Simulation summary

At the HSE06 on r²SCAN geometries level, a Ga atom (bonded to 4 O; 2.57 Å from the defect) at an O vacancy (charge +2; the missing O was bonded to 2 Ga and 1 Zn; nearest metals Zn at 1.6 Å, Ga at 2.3 Å, Ga at 2.3 Å, Ga at 2.6 Å and Ga at 3.2 Å) in amorphous-phase InGaZnO₄ (remark: such values missed their lab check; a learned potential made the glass) shows a ⁷¹Ga quadrupole coupling C_Q (eQV_zz/h) of 26.8 MHz.